At the r²SCAN + harmonic transition-state theory level, an oxygen vacancy close to the Si(001)–SiO₂ interface in structural model 2 (5.0 Å into the amorphous SiO2 from interface 1, total charge +1, reaction: Si-H-Si → Si-Si + H on a nearby anion) (remark: one path at one site in one model; the products have a lower arrangement; only H's modes are counted; no tunnelling; not checked against measurements) shows a KIE (k_H/k_D) of the reverse reaction at 125 °C of 4.4 and a KIE (k_H/k_D) of the reverse reaction at 400 °C of 2.6. At the RPBE ΔSCF on r²SCAN+rVV10 geometries level, a C atom (bonded to 3 H and N; one of 3 alike) of intact adsorbed NMe3 on Ru(0001), with a quarter layer of O in hcp hollows (2×2) (coverage 0.99 per nm²) (remark: not checked against measurements) shows a core-level C 1s binding-energy shift (relative to C bonded to 3 H and N in gaseous NMe3, after adding the adsorbate-free surface's work function) of -0.86 eV. According to HSE06, a Siᵢ center in beta-Si₃N₄ in P6₃/m (charge -3, spin 1/2, about C3h symmetry) has a total spin population on the N atoms of 0.29 electrons and a total spin population on the Si atoms of 0.71 electrons. According to HSE06, Cl interstitial in amorphous In-Ga-O (In:Ga = 1:2) (at a site where it rests at charge -1 as a chloride ion, with Cl bonded to Ga at 2.45 Å, In at 2.50 Å, In at 2.67 Å, Fermi level at the conduction band minimum, against ½Cl2) (remark: a learned potential made the glass; not checked against measurements; one site in one model; includes a lasting rearrangement of the glass) has a defect formation energy E^f[X^q] for q = -1 of -0.35 eV. At the r²SCAN level, an O atom (bonded to 2 Ga and 1 Zn; 3.15 Å from the defect) at an O vacancy holding one H (charge +1; as H on metal; the missing O was bonded to 1 In, 2 Ga and 1 Zn; nearest metals Ga at 1.7 Å, In at 2.5 Å, Ga at 2.6 Å, Zn at 2.7 Å and Ga at 3.4 Å) in amorphous InGaZnO4 of low density (5.53 g/cm³) (remark: not checked against measurements; a learned potential made the glass; without the cell's charged background, about 0.2 eV higher per unit of positive charge; with the core hole its sign may differ) shows an O 1s binding energy shift without final-state effects, relative to the O average in the defect-free film of -0.15 eV and an initial-state contribution to the O 1s binding energy shift, referenced to the same atom with no defect present of -0.23 eV. At the rev-vdW-DF2//r²SCAN+rVV10 level, the reaction Hf(NMe2)3* + F* → Hf vacancy + HfF(NMe2)3(g) at a top Hf atom (originally bonded to 6 F) on HfF4(100) (1.52 nm² cell) (remark: not checked against measurements; a state may be metastable) shows a desorption energy (E_des) of the etch product of 2.25 eV. According to rev-vdW-DF2, CH adsorbed on the Co/Si-terminated CoSi(100) surface has a q_Bader(ads) of -1.59 e, a work function change upon adsorption at one adsorbate per 1.17 nm² of -0.10 eV and an ω_max of the adsorbate (harmonic) of 3039 1/cm. At the ωB97X-D3(BJ) level, gaseous BCl3(AsH3)⁻ (doublet, in loosely held pieces, anion of: (arsine)trichloroboron) shows a Hirshfeld charge on B of -0.02 e, a Hirshfeld atomic charge of each Cl of -0.28 e, a Hirshfeld spin population on the B atom of 0.03 and a Hirshfeld spin density on each chlorine atom of 0.01. According to harmonic transition-state theory on RPBE//rev-vdW-DF2, the reaction Al(Cp)* → Al* + (Cp)* on Al-terminated γ-TiAl(110) (remark: may include the slab's own magnetism) has a log10 of the rate constant of the forward reaction in s⁻¹ at 200 °C of 0.8, a log10 of the rate constant of the forward reaction in s⁻¹ at 300 °C of 2.9, a log10 of the rate constant of the forward reaction in s⁻¹ at 400 °C of 4.4, a log10 of the site-normalized backward rate constant in s⁻¹ at unit coverages, 300 °C of 11.3 and a log10 of the reaction probability per gas-surface collision at 300 °C of -1.6. At the harmonic transition-state theory on rev-vdW-DF2 level, the elementary step SiHCl₂* + * → SiCl₂* + H* on Mo(321) (remark: this method missed its lab check on barriers; a reactant or product has no intact minimum; further bonds break past the saddle) shows a log10 of the rate constant of the forward reaction in s⁻¹ at 200 °C of 12.5, a log10 of the rate constant of the forward reaction in s⁻¹ at 300 °C of 12.6 and a log10 of the rate constant of the forward reaction in s⁻¹ at 400 °C of 12.7. At the B2GP-PLYP-D3(BJ)//ωB97X-D3(BJ) level, the gas-phase dissociative ionization e⁻ + VMe → V⁺ + CH3 + 2 e⁻ (remark: not checked against measurements) shows a thermochemical reaction threshold ΔE(0 K) of 8.77 eV. At the ωB97X-D3(BJ) level, gaseous 4-MeOC6H4NH2 (name: 4-methoxyaniline) shows a shortest C–O bond length of 1.372 Å and a longest C–O bond length of 1.412 Å. According to PBE0-D3(BJ)//ωB97X-D3(BJ), the gas-phase ion-pair formation e⁻ + SiCl3(dmae) → SiCl3⁻ + dmae⁺ (rearranged) + e⁻ (dmae: 2-dimethylaminoethoxo) (remark: not checked against measurements) has a thermochemical reaction threshold ΔE(0 K) of 6.96 eV. At the r²SCAN+rVV10 level, the band of the bend of OH bonded to Hf and Si (mixed with the bend of OH bonded to Si; motion of the slab's own bonds; the higher in wavenumber of 2 such; 2 modes per cell) at the reacting site before the step Hf-O-H* + ZrCl4 → Hf-O-ZrCl3* + HCl (earlier: HfCl4 binds at O-H and loses Cl as HCl, then H2O replaces the grafted group's Cl with OH, releasing HCl (three times)) on α-cristobalite SiO₂(101) surface with 4.9 single silanol groups per nm² (1.6 nm² cell) (remark: such values missed their lab check in r2SCAN+rVV10) shows an intensity-weighted average harmonic wavenumber of 1005 1/cm. At the PBE0-D3(BJ)//ωB97X-D3(BJ) level, the gas-phase dissociative electron attachment e⁻ + SiMeCl3 → SiMeCl2⁻ + Cl (remark: not checked against measurements) shows a thermochemical reaction threshold ΔE(0 K) of 2.64 eV. At the DD-r²SCAN level, V_Si-Liᵢ in Si (net spin 2 μB at charge +1 and 3 μB at charge 0) (remark: the spin is unsure) shows a transition level ε(+/0) measured from the VBM of 0.16 eV and a transition level ε(+/0) measured down from the CBM of 0.99 eV. According to optB88-vdW//rev-vdW-DF2, *SiH₂F₂ → *SiHF₂ + *H on TaSi₂(10-12) (Si-terminated) (remark: not checked against measurements) has an energy change of the surface reaction, each species adsorbed on its own of -0.22 eV. According to B3LYP-D4/C-PCM, the intermediate in the aqueous cleavage of the Ge-F bond of [GeF5-F]²⁻ by OH⁻ (3 further explicit waters, etchant at 1 mol/L, dissociative path; at this point: with the bond broken and nothing in its place) (remark: continuum solvation is poor at so high a charge) has a Ge(central)–F(leaving) bond length of 4.551 Å. At the r²SCAN+rVV10 level, Hf₀.₅Zr₀.₅O₂ with the monoclinic P21/c structure, Ba acceptors on 6.25% of the cation sublattice, O-site vacancies (3.12%) providing charge compensation (clamped to the polar phase's (001) plane at -2% biaxial strain, in its own lowest orientation, one quasi-random Hf15Zr15Ba2O62 cell) shows a Z*(Ba), mean of 2.90 e, a Z*(Hf), mean of 5.17 e, a Z*(Zr), mean of 5.22 e and a Z*(O), mean of -2.61 e. According to LDA, polar orthorhombic Hf₀.₅Zr₀.₅O₂ with Ge substituting for 6.25% of the cations ((111) film at 0% biaxial strain, one quasi-random Hf15Zr15Ge2O64 cell, uniform polarization reversal with oxygen crossing the cation planes, through Pbcm) (remark: not checked against measurements) has an activation barrier for ferroelectric switching of 156.3 meV per formula unit, an energy difference between the reversed and initial states at fixed dopant positions of 1.1 meV per formula unit and a half the switched polarization along c of 75.1 μC cm⁻². At the optB88-vdW//PBE0-D3(BJ) level, the gas-phase reaction Al(CH3CH(CH2)CH3)2F → Al(CH3CH(CH2)CH3)(CH3CHCH2)F + CH3 (remark: not checked against measurements) shows an enthalpy of reaction at 298 K of 303.1 kJ/mol. At the transition-state theory on rev-vdW-DF2//r²SCAN+rVV10 level, the reaction [C5H7N2]* + Mo(CO)6 → [C5H7N2]Mo(CO)5* + CO at a full inhibitor layer of 1,3-dimethylimidazol-2-ylidene (bound by IMe → C5H7N2* + ½ H2; 3.4 per nm²) on bare W(110) (1.48 nm² cell, gas at 10 Pa) (remark: not checked against measurements; from a constrained structure, not a true saddle; the final products' energy is unknown; with estimated vibrations) shows a common logarithm of the net per-site reaction rate in s⁻¹ at 150 °C, competition from other reactions ignored of -40.2, a common logarithm of the net per-site reaction rate in s⁻¹ at 250 °C, competition from other reactions ignored of -33.0 and a common logarithm of the net per-site reaction rate in s⁻¹ at 350 °C, competition from other reactions ignored of -28.1. At the harmonic transition-state theory on optB88-vdW//rev-vdW-DF2 level, the step in which adsorbed RhF₅ and adsorbed AlH₃F react to give adsorbed RhHF₅ and adsorbed AlH₂F on Al/Rh-terminated RhAl(110) (remark: the same calculation in rev-vdW-DF2 missed its lab check on barriers; only an estimate, as no saddle converged; further bonds break past the saddle) shows a lg(k_f/s⁻¹) at 200 °C, site-normalised, unit coverages of -3.7, a lg(k_f/s⁻¹) at 300 °C, site-normalised, unit coverages of -0.8 and a lg(k_f/s⁻¹) at 400 °C, site-normalised, unit coverages of 1.3. According to RPBE ΔSCF on r²SCAN+rVV10 geometries, an O atom (bonded to S, and to Rh of the surface) of intact adsorbed SOCl2 on adsorbate-free Rh (111) facet (coverage 1.01 per nm²) (remark: not checked against measurements; at best metastable, as a reacted form is lower) has an O 1s binding energy plus the adsorbate-free surface's work function minus the 1s binding energy of O bonded to S in gaseous SOCl₂ of -3.12 eV.